Boltzmann transport at a constant relaxation time (r²SCAN's bands fitted to HSE06's, with spin-orbit coupling) predicts that Bi4CuSnIr7Te3Se8 (R3) (temperature: 600, bands: hse06, doping: 19) has a thermoelectric power from the band structure alone for 10¹⁹ electrons/cm³ at 600 K of -433 μV/K, a m*_cond (10¹⁹ electrons/cm³, 600 K) of 0.94 m₀, an n-type complexity factor N_v*K* at 600 K and n = 10¹⁹ cm⁻³ of 1.9, a power factor S²σ at optimal electron doping at 600 K for a relaxation time of 10 fs of 23.5 μW/(cm K²), an n-type PF_max (best axis, 600 K, τ = 10 fs) of 24.3 μW/(cm K²) and a peak σS² along the most favorable axis relative to σS² along the least favorable axis at equal n-type doping (600 K) of 1.1. r²SCAN+rVV10 gives CsCuAl2Te4 (Ama2) a volume per atom of 32.9 Å³ per atom.